First-principles data

- 2H-MoS$_{2}$: r2SCAN+rVV10 mean electron effective mass 0.73 electron masses [lab value: MoS2 (P63/mmc): electron mass 0.85 m_e (approximate, electron-doped surface layer, density of order 1e13 cm-2, ARPES)]
- Cs4Rb3TlI8 (R-3m): r2SCAN+rVV10 formation energy -1.60 eV per atom
- Rb$_{2}$Li$_{2}$ThTe$_{4}$ (C2/m, no. 12): r2SCAN+rVV10 nearest neighbours (Li–Te) 2.77 Å, nearest neighbours (Th–Te) 3.13 Å, nearest neighbours (Rb–Te) 3.69 Å
- AgGeO$_{3}$ (Pmma, no. 51): r2SCAN+rVV10 shifted to the HSE06 gap refractive index at 589 nm (along a) 2.98, refractive index at 589 nm (along b) 4.56, refractive index at 589 nm (along c) 2.09
- CaY$_{2}$O$_{4}$ (Cmcm, no. 63): r2SCAN distance to the next valence band 0.06 eV
- BaZnGe$_{3}$ (I4mm, no. 107): r2SCAN bulk modulus 58 GPa
- YAuGa3 (I4mm): r2SCAN bulk modulus 98 GPa
- Mn3(PO4)2 (P-1): r2SCAN+U electrons per atom (filled shells, Mn 3d) 5.2, band centre from the valence band top (filled shells, Mn 3d) -2.38 eV, electrons per atom (filled shells, P 3p) 1.0, band centre from the valence band top (filled shells, P 3p) -6.29 eV, electrons per atom (filled shells, O 2p) 5.1, band centre from the valence band top (filled shells, O 2p) -4.06 eV
- CsKZnH$_{4}$ (Cmcm, no. 63): r2SCAN field gradient Vzz (Cs) -9.90 ×10²¹ V/m², field gradient's asymmetry (Cs) 0.27, quadrupole coupling size (Cs) 0.821 MHz, highest NQR line (Cs) 0.175 MHz, field gradient Vzz (K) 3.21 ×10²¹ V/m², field gradient's asymmetry (K) 0.18
- BaAl$_{2}$GeSi (P3m1, no. 156): r2SCAN sunlight absorbed by an opaque piece 58 %, daylight through a 10 nm film 32 %, width of hyperbolic range 0.00 eV, mean interband ε2 from 800 to 2500 nm 7.0
- KCaI3 (Cmcm): r2SCAN+rVV10 volume 39.3 Å³ per atom
- InSb$_{3}$S$_{6}$ (Cmc2$_{1}$, no. 36): r2SCAN+rVV10 gap slope with pressure -16.2 meV/GPa, calculated gap slope with log volume 0.33 eV, calculated least direct gap slope with log volume 0.31 eV, hydrostatic bulk modulus 20.1 GPa
- SrCaGe (P-62m): r2SCAN bulk modulus 36 GPa
- ScTiMo$_{2}$C$_{3}$ (Cm, no. 8): r2SCAN interband ε2 (3 eV) 14, interband ε2 (5 eV) 11
- Y$_{3}$MgAg$_{2}$ (P4/mmm, no. 123): r2SCAN plasma frequency 3.84 eV, rms Fermi velocity 4.23 ×10⁵ m/s, resistivity times mean free path 15.0 ×10⁻¹⁶ Ω m², lowest plasma frequency 3.58 eV, highest plasma frequency 3.96 eV, resistivity times mean free path along best axis 14.6 ×10⁻¹⁶ Ω m²
- VP$_{2}$O$_{7}$ (C2/c, no. 15): HSE06 calculated band gap 4.28 eV
- Cs$_{3}$NaCr$_{2}$Cl$_{9}$ (P-3m1, no. 164): HSE06 calculated band gap 0.49 eV
- NpSnF$_{6}$ (Fm-3m, no. 225): r2SCAN formation energy -3.31 eV per atom
- BaPd$_{4}$Bi$_{12}$ (Im-3, no. 204): r2SCAN+rVV10 mean Bader charge (Ba) 1.26 e, mean Bader charge (Pd) -0.55 e, mean Bader charge (Bi) 0.08 e
- Sr4AlIrO8 (P21/c): HSE06 calculated least direct gap 0.98 eV
- CrIrPt2 (P4/mmm): r2SCAN mean Bader charge (Cr) 1.18 e, mean Bader charge (Ir) -0.30 e, mean Bader charge (Pt) -0.44 e
- TaRhPd$_{2}$ (P4/mmm, no. 123): r2SCAN unscreened plasma energy of free electrons 3.04 eV, least unscreened plasma energy over polarisations 2.95 eV, lowest plasmon 9.47 eV, sunlight absorbed by an opaque piece 41 %, daylight through a 10 nm film 9 %, width of hyperbolic range 0.00 eV
- BaNbV$_{2}$O$_{8}$ (P-3m1, no. 164): r2SCAN+U formation energy -2.79 eV per atom
- La$_{6}$Si$_{2}$Te$_{3}$S (C2/m, no. 12): r2SCAN+rVV10 bulk modulus 62 GPa
- AuAlCr4S8 (F-43m): r2SCAN shear modulus 40.1 GPa, Young's modulus 106 GPa, Poisson ratio 0.32, density 4.49 g/cm³, hydrostatic bulk modulus 97.3 GPa, universal anisotropy index 0.08
- RuIrB$_{2}$ (P-6m2, no. 187), 99Ru Mössbauer spectroscopy: r2SCAN isomer shift against Ru metal (Ru) -0.28 mm/s, quadrupole coupling (Ru) -0.06 mm/s, field gradient Vzz (Ru) -0.72 ×10²¹ V/m², field gradient's asymmetry (Ru) 0.00
- VIr$_{2}$Zn (P4/mmm, no. 123): r2SCAN field gradient Vzz (V) 0.45 ×10²¹ V/m², field gradient's asymmetry (V) 0.00, quadrupole coupling size (V) 0.571 MHz, highest NQR line (V) 0.122 MHz, field gradient Vzz (Zn) -0.86 ×10²¹ V/m², field gradient's asymmetry (Zn) 0.00
- LaAuGa$_{2}$ (Cmcm, no. 63): r2SCAN permittivity at 633 nm (ε1) -0.37, permittivity at 633 nm (ε2) 18
- CuGa$_{5}$Te$_{8}$ (P-42m, no. 111): r2SCAN+rVV10 calculated least direct gap slope with log volume 2.98 eV, hydrostatic bulk modulus 39.0 GPa
- Rb$_{3}$KTl$_{2}$I$_{6}$ (C2/m, no. 12): r2SCAN+rVV10 electrons per atom (filled shells, Tl 6p) 0.9, electrons per atom (filled shells, I 5p) 5.6, band centre from the valence band top (filled shells, I 5p) -0.98 eV
- Fr$_{2}$SbF$_{8}$ (C2/m, no. 12): r2SCAN electrons per atom (filled shells, Sb 5s) 0.6, band centre from the valence band top (filled shells, Sb 5s) -8.18 eV, electrons per atom (filled shells, Sb 5p) 0.8, band centre from the valence band top (filled shells, Sb 5p) -4.98 eV, electrons per atom (filled shells, F 2p) 5.6, band centre from the valence band top (filled shells, F 2p) -2.51 eV
- TiCuSiP (P4/nmm): r2SCAN nearest neighbours (Cu–P) 2.40 Å, nearest neighbours (Si–Si) 2.45 Å, nearest neighbours (Ti–P) 2.60 Å